Q: What does SevenNet-0 (machine-learned potential) give for HfO4V (I-4m2)?
A: The average volume per atom is 12.8 Å3/atom.